Simulation summary

At the RPBE on rescaled rev-vdW-DF2 geometries level, subsurface interstitial N under the Si-terminated NiSi2(111) surface (2.0 N atoms/nm², most stable site up to 2.58 Å deep) (remark: the same calculation in rev-vdW-DF2 missed its lab check on pure metals; a whole plane shifted sideways, so it may depend on the slab's size) shows an incorporation energy of N with μ_N = E(NH3) − 3/2 E(H2) (gas-phase molecules, negative when exothermic) of 2.29 eV and a relative energy vs. surface N of 0.51 eV.
At the RPBE on rescaled rev-vdW-DF2 geometries level, subsurface interstitial S under the Rh(111) surface (1.8 S atoms/nm², most stable site 2.15 to 4.3 Å deep) (remark: the same calculation in rev-vdW-DF2 missed its lab check on pure metals) shows a ΔE_abs of S vs. gas-phase H2S − H2 (negative = exothermic) of 2.23 eV and a relative energy vs. surface S of 4.12 eV.
At the rev-vdW-DF2 level, N absorbed interstitially just under the (111) surface of Mo (1.9 N atoms/nm², lowest-energy site 2.15–4.3 Å below the surface) (remark: this method missed its lab check on pure metals) shows an incorporation energy of N with μ_N = E(NH3) − 3/2 E(H2) (gas-phase molecules, negative when exothermic) of 0.87 eV and a relative energy vs. surface N of 1.60 eV.
At the BEEF-vdW on rescaled rev-vdW-DF2 geometries level, N absorbed interstitially just under the (110) surface of Ta (1.6 N atoms/nm², lowest-energy site 2.15–4.3 Å below the surface) (remark: the same calculation in rev-vdW-DF2 missed its lab check on pure metals) shows an incorporation energy of N with μ_N = E(NH3) − 3/2 E(H2) (gas-phase molecules, negative when exothermic) of -1.56 eV and a relative energy vs. surface N of 0.38 eV.
At the r2SCAN+rVV10 on rescaled rev-vdW-DF2 geometries level, Al-terminated θ-CuAl2(001) with subsurface interstitial O (O coverage of 1.4 atoms/nm², most favorable site at most 2.15 Å beneath the surface) (remark: the same calculation in rev-vdW-DF2 missed its lab check on pure metals) shows a ΔE_abs of O vs. gas-phase H2O − H2 (negative = exothermic) of -1.35 eV and a relative energy vs. surface O of 0.91 eV.
According to BEEF-vdW on rescaled rev-vdW-DF2 geometries, subsurface C_i below the stepped Ir(211) surface (C coverage of 1.4 atoms/nm², most favorable site at most 2.15 Å beneath the surface) (remark: the same calculation in rev-vdW-DF2 missed its lab check on pure metals) has a C absorption energy relative to CH4(g) − 2 H2(g) (negative if exothermic) of 2.38 eV and a relative energy vs. surface C of 1.06 eV.
According to RPBE on rescaled rev-vdW-DF2 geometries, interstitially dissolved Cl in the subsurface region of Al3Sc(111) terminated by Al and Sc (1.1 Cl atoms/nm², lowest-energy site 2.15–4.3 Å below the surface) (remark: the same calculation in rev-vdW-DF2 missed its lab check on pure metals; a host atom moved far off its site) has a formation energy of absorbed chlorine from HCl(g) with ½ H2(g) as byproduct (negative means exothermic) of 3.87 eV and a relative energy vs. surface Cl of 5.12 eV.
According to BEEF-vdW on rescaled rev-vdW-DF2 geometries, H absorbed interstitially just under the (110) surface of Nb (1.6 H atoms/nm², lowest-energy site 2.15–4.3 Å below the surface) (remark: the same calculation in rev-vdW-DF2 missed its lab check on pure metals) has a dissolution energy of hydrogen (reference: 0.5 H2 gas, negative means exothermic) of -0.25 eV and a relative energy vs. surface H of 0.54 eV.
At the RPBE on rescaled rev-vdW-DF2 geometries level, interstitial chlorine just below the silicon-terminated (111) surface of CoSi2 (Cl coverage of 2.0 atoms/nm², most favorable site at most 2.58 Å beneath the surface) (remark: the same calculation in rev-vdW-DF2 missed its lab check on pure metals; the thin clean slab is slightly more stable with its upper planes slid; metastable, as a structure with a displaced host atom lies over 1 eV lower) shows a formation energy of absorbed chlorine from HCl(g) with ½ H2(g) as byproduct (negative means exothermic) of 5.77 eV and a relative energy vs. surface Cl of 6.44 eV.
At the BEEF-vdW on rescaled rev-vdW-DF2 geometries level, interstitial O in the subsurface of Si-terminated tetragonal MoSi2(112) (1.2 O atoms/nm², lowest-energy site 2.15–4.3 Å below the surface) (remark: the same calculation in rev-vdW-DF2 missed its lab check on pure metals) shows a ΔE_abs of O vs. gas-phase H2O − H2 (negative = exothermic) of 2.86 eV and a relative energy vs. surface O of 3.71 eV.
According to r2SCAN+rVV10 on rescaled rev-vdW-DF2 geometries, interstitial O in the subsurface of Si-terminated tetragonal WSi2(112) (1.2 O atoms/nm², lowest-energy site 2.15–4.3 Å below the surface) (remark: the same calculation in rev-vdW-DF2 missed its lab check on pure metals) has a ΔE_abs of O vs. gas-phase H2O − H2 (negative = exothermic) of 2.87 eV and a relative energy vs. surface O of 4.02 eV.
According to BEEF-vdW on rescaled rev-vdW-DF2 geometries, subsurface interstitial H under the ferromagnetic Ni(111) surface (2.1 H atoms/nm², lowest-energy site 2.15–4.3 Å below the surface) (remark: the same calculation in rev-vdW-DF2 missed its lab check on pure metals) has a dissolution energy of hydrogen (reference: 0.5 H2 gas, negative means exothermic) of 0.35 eV and a relative energy vs. surface H of 0.68 eV.
At the RPBE on rescaled rev-vdW-DF2 geometries level, interstitial oxygen just below the silicon-terminated (10-12) surface of NbSi2 (O coverage of 1.0 atoms/nm², most favorable site at most 2.15 Å beneath the surface) (remark: the same calculation in rev-vdW-DF2 missed its lab check on pure metals) shows a ΔE_abs of O vs. gas-phase H2O − H2 (negative = exothermic) of 1.09 eV and a relative energy vs. surface O of 2.17 eV.
At the RPBE on rescaled rev-vdW-DF2 geometries level, interstitially dissolved H in the subsurface region of NiSi(111) terminated by Ni and Si (axes b < a < c, 1.3 H atoms/nm², most stable site up to 2.15 Å deep) (remark: the same calculation in rev-vdW-DF2 missed its lab check on pure metals) shows a dissolution energy of hydrogen (reference: 0.5 H2 gas, negative means exothermic) of 0.78 eV and a relative energy vs. surface H of 1.31 eV.
At the RPBE on rescaled rev-vdW-DF2 geometries level, interstitial nitrogen just below the aluminum-terminated (100) surface of RuAl (N coverage of 1.4 atoms/nm², most favorable site at most 2.15 Å beneath the surface) (remark: the same calculation in rev-vdW-DF2 missed its lab check on pure metals) shows an incorporation energy of N with μ_N = E(NH3) − 3/2 E(H2) (gas-phase molecules, negative when exothermic) of 2.56 eV and a relative energy vs. surface N of 1.91 eV.
According to RPBE on rescaled rev-vdW-DF2 geometries, H absorbed interstitially just under the (111) surface of Pt (2.1 H atoms/nm², lowest-energy site 2.15–4.3 Å below the surface) (remark: the same calculation in rev-vdW-DF2 missed its lab check on pure metals) has a dissolution energy of hydrogen (reference: 0.5 H2 gas, negative means exothermic) of 0.69 eV and a relative energy vs. surface H of 1.05 eV.